Calculated properties

When AcTeF (P-6m2) is calculated with r2SCAN+rVV10, the number of electrons in occupied 6d states per Ac atom is 1.5, the mean energy of the filled actinium 6d states measured from the valence band edge is -3.49 eV, the number of electrons in occupied 5f states per Ac atom is 0.4, the mean energy of the filled actinium 5f states measured from the valence band edge is -3.34 eV, the number of electrons in occupied 5s states per Te atom is 1.6 and the mean energy of the filled tellurium 5s states measured from the valence band edge is -9.90 eV.
We ran r2SCAN on Mg7Ga5Sn (Imm2) and found that its number of electrons in occupied 5p states per Sn atom is 3.0 and its band center ε_5p − EF of occupied Sn states is -2.73 eV.
We ran r2SCAN on Nb4AlC2 (Cmcm) and found that its number of electrons in occupied 4d states per Nb atom is 4.1, its band center ε_4d − EF of occupied Nb states is -2.97 eV, its number of electrons in occupied 3p states per Al atom is 2.2, its band center ε_3p − EF of occupied Al states is -2.79 eV, its number of electrons in occupied 2p states per C atom is 3.2 and its band center ε_2p − EF of occupied C states is -4.28 eV.
When AgCuPd2F8 (C2/m) is calculated with r2SCAN+U, the number of electrons in occupied 4d states per Ag atom is 9.7, the band center ε_4d − EF of occupied Ag states is -1.58 eV, the number of electrons in occupied 3d states per Cu atom is 9.1, the band center ε_3d − EF of occupied Cu states is -4.47 eV, the number of electrons in occupied 4d states per Pd atom is 8.2 and the band center ε_4d − EF of occupied Pd states is -2.24 eV.